Simulation summary

We ran ωB97M-V//ωB97X-D3(BJ) on the gas-phase dissociation InF3(NHMe2)⁺ (in loosely held pieces) → InF3 + HNMe2⁺ (remark: not checked against measurements) and found that its energy change on dissociation at 0 K is 0.63 eV.

When the gas-phase dissociation FeH(CO)3⁺ → Fe(CO)3⁺ + H is calculated with ωB97M-V//ωB97X-D3(BJ) (remark: not checked against measurements; far from the other functionals), the energy change on dissociation at 0 K is 1.83 eV.

When the gas-phase dissociation TeCl⁺ → Te⁺ + Cl is calculated with ωB97M-V//ωB97X-D3(BJ) (remark: not checked against measurements), the energy change on dissociation at 0 K is 2.76 eV.

When the gas-phase dissociation Si(OMe)3⁺ → Si(OMe)2⁺ + OCH3 is calculated with ωB97M-V//ωB97X-D3(BJ) (remark: not checked against measurements), the energy change on dissociation at 0 K is 5.25 eV.

When the reaction WO⁺(g) → W(g) + O⁺(g) is calculated with ωB97M-V//ωB97X-D3(BJ) (remark: not checked against measurements; includes a large, rough spin-orbit shift; a ground state's spin is unsure), the energy change on dissociation at 0 K is 13.03 eV.

When the gas-phase dissociation SnCl2(OtBu)⁺ → SnCl2 + OtBu⁺ (rearranged) is calculated with ωB97M-V//ωB97X-D3(BJ) (remark: not checked against measurements; the ion is at best metastable), the energy change on dissociation at 0 K is -0.76 eV.

When the gas-phase dissociation Ni(MeCp)2⁻ → Ni(MeCp) + MeCp⁻ is calculated with ωB97M-V//ωB97X-D3(BJ) (remark: not checked against measurements), the energy change on dissociation at 0 K is 2.40 eV.

We ran ωB97M-V//ωB97X-D3(BJ) on TaOCl$_{3}$⁻(g) → TaOCl$_{2}$(g) + Cl⁻(g) (remark: not checked against measurements) and found that its energy change on dissociation at 0 K is 2.93 eV.

We ran ωB97M-V//ωB97X-D3(BJ) on the gas-phase dissociation GaFBr2⁺ → GaFBr + Br⁺ (remark: not checked against measurements) and found that its energy change on dissociation at 0 K is 4.28 eV.

We ran ωB97M-V//ωB97X-D3(BJ) on SnF(NH$_{2}$)$_{3}$⁻(g) → Sn(NH$_{2}$)$_{3}$(g) + F⁻(g) (remark: not checked against measurements) and found that its energy change on dissociation at 0 K is 2.21 eV.

When GaClBr⁻(g) → GaBr(g) + Cl⁻(g) is calculated with ωB97M-V//ωB97X-D3(BJ) (remark: not checked against measurements), the energy change on dissociation at 0 K is 1.59 eV.

We ran ωB97M-V//ωB97X-D3(BJ) on the splitting of Mo(CO)2(NO)⁺ in vacuum into neutral Mo(CO)2 and the NO cation (remark: not checked against measurements; a ground state's spin is unsure) and found that its energy change on dissociation at 0 K is 5.24 eV.

When the gas-phase dissociation Mo(NtBu)(OH)2⁺ → Mo(NtBu)(OH) + OH⁺ is calculated with ωB97M-V//ωB97X-D3(BJ) (remark: not checked against measurements), the energy change on dissociation at 0 K is 10.45 eV.

We ran ωB97M-V//ωB97X-D3(BJ) on the gas-phase dissociation Mo(CO)5(PH3)⁺ → Mo(CO)5⁺ + PH3 (remark: not checked against measurements; far from the other functionals) and found that its energy change on dissociation at 0 K is 1.75 eV.

When the gas-phase dissociation AlMe2(NH2)⁻ → AlMe2 + NH2⁻ is calculated with ωB97M-V//ωB97X-D3(BJ) (remark: not checked against measurements; more diffuse functions might bind the anion more; the ion is at best metastable), the energy change on dissociation at 0 K is 3.69 eV.

When the gas-phase dissociation InMe2(CH2tBu)⁺ → InMe2 + CH2tBu⁺ (rearranged) is calculated with ωB97M-V//ωB97X-D3(BJ) (remark: not checked against measurements), the energy change on dissociation at 0 K is 1.44 eV.

We ran ωB97M-V//ωB97X-D3(BJ) on the gas-phase dissociation BaMe⁺ → Ba + CH3⁺ (remark: not checked against measurements) and found that its energy change on dissociation at 0 K is 6.90 eV.

We ran ωB97M-V//ωB97X-D3(BJ) on the gas-phase dissociation CHCl2I⁺ → CHClI + Cl⁺ (remark: not checked against measurements) and found that its energy change on dissociation at 0 K is 6.41 eV.

When the gas-phase dissociation MgFCl⁻ → MgCl + F⁻ is calculated with ωB97M-V//ωB97X-D3(BJ) (remark: not checked against measurements), the energy change on dissociation at 0 K is 3.45 eV.

We ran ωB97M-V//ωB97X-D3(BJ) on the gas-phase dissociation WO(NH2)2⁻ → WO(NH2) + NH2⁻ (remark: not checked against measurements) and found that its energy change on dissociation at 0 K is 4.51 eV.

When the gas-phase dissociation CH2OMe⁺ → HCHO + CH3⁺ (parent molecule: methoxymethyl radical) is calculated with ωB97M-V//ωB97X-D3(BJ) (remark: not checked against measurements), the energy change on dissociation at 0 K is 3.18 eV.

We ran ωB97M-V//ωB97X-D3(BJ) on the reaction AlI⁺(g) → Al(g) + I⁺(g) (remark: not checked against measurements) and found that its energy change on dissociation at 0 K is 5.25 eV.

When the gas-phase dissociation WOF4(OMe2)⁺ (in loosely held pieces) → WOF3(OMe2)⁺ + F is calculated with ωB97M-V//ωB97X-D3(BJ) (remark: not checked against measurements), the energy change on dissociation at 0 K is 2.11 eV.

When the gas-phase dissociation GaH2(OSiMe3)⁻ → GaH2 + OSiMe3⁻ is calculated with ωB97M-V//ωB97X-D3(BJ) (remark: not checked against measurements), the energy change on dissociation at 0 K is 2.24 eV.

When SOF⁻(g) → SF(g) + O⁻(g) is calculated with ωB97M-V//ωB97X-D3(BJ) (remark: not checked against measurements), the energy change on dissociation at 0 K is 5.24 eV.

When PbI$_{2}$⁻ formation by gas-phase elimination of atomic I from PbI$_{3}$⁻ is calculated with ωB97M-V//ωB97X-D3(BJ) (remark: not checked against measurements), the energy change on dissociation at 0 K is 2.80 eV.

When the gas-phase dissociation CF3OCH3⁻ (in loosely held pieces) → CH3OCF2⁻ (rearranged) + F (parent molecule: methyl trifluoromethyl ether) is calculated with ωB97M-V//ωB97X-D3(BJ) (remark: not checked against measurements), the energy change on dissociation at 0 K is 2.05 eV.

When MoFCl$_{5}$⁻(g) → MoCl$_{5}$(g) + F⁻(g) is calculated with ωB97M-V//ωB97X-D3(BJ) (remark: not checked against measurements; far from the other functionals), the energy change on dissociation at 0 K is 4.33 eV.

We ran ωB97M-V//ωB97X-D3(BJ) on the gas-phase dissociation GeMe2Cl2⁺ → GeMe2Cl + Cl⁺ (remark: not checked against measurements) and found that its energy change on dissociation at 0 K is 7.17 eV.

When the gas-phase dissociation CHF2CF2CH2F⁻ (in loosely held pieces) → CHF2CF2CH2⁻ (as loosely held pieces) + F (parent molecule: 1,1,2,2,3-pentafluoropropane) is calculated with ωB97M-V//ωB97X-D3(BJ) (remark: not checked against measurements; the ion is at best metastable), the energy change on dissociation at 0 K is 2.59 eV.

We ran ωB97M-V//ωB97X-D3(BJ) on the breakup of the free negative ion Nb(O)H3⁻ into NbH3 and O⁻ fragments (remark: not checked against measurements; unsure, as CCSD(T) disagrees; a structure keeps a stray imaginary mode) and found that its energy change on dissociation at 0 K is 7.92 eV.

When the gas-phase dissociation CHClI⁺ → CHI⁺ + Cl is calculated with ωB97M-V//ωB97X-D3(BJ) (remark: not checked against measurements), the energy change on dissociation at 0 K is 4.38 eV.